amorphous In-Ga-Zn oxide (In:Ga:Zn = 3:1:2), O atom (neighbours Zn at 1.97 Å (which has 5 O), In at 2.10 Å (5 O), In at 2.18 Å (5 O), In at 2.27 Å (5 O); 2.55 Å from the defect) at an O vacancy holding one H (charge +1; as H on metal; the missing O was bonded to 4 In; nearest metals In at 2.1 Å, In at 2.3 Å, In at 2.3 Å, In at 2.5 Å and Ga at 3.5 Å); r2SCAN ΔSCF (remark: not checked against measurements; a learned potential made the glass; without the cell's charged background, about 0.2 eV higher per unit of positive charge); O 1s BE shift vs. mean O BE of the defect-free film: 0.14 eV
cleavage of free Pt(C₂H₄)(CO)₂⁺ into Pt(CO)₂ and C₂H₄ with the charge remaining on Pt(CO)₂; ωB97M-V//ωB97X-D3(BJ) (remark: not checked against measurements; far from the other functionals); 0 K dissociation energy: 1.54 eV